First-principles data

Crystal & System & Method & Lowest Wiberg bond order from Cu to the ligand's alcohol OH & Highest Wiberg bond order from Cu to the ligand's alcohol OH & Wiberg index of the copper–water bond \\
\hline
aqueous [Cu(C4H4O6)(H2O)2]⁻ & roughly seesaw, singlet, ligand bound by 2 alcohol OH, protonated at coordinated alcohol O ×2; ligand, in any protonation state: L-tartrate & ωB97M-V/SMD//B3LYP-D4 with no outer waters & 0.04 & 0.05 & 0.19 \\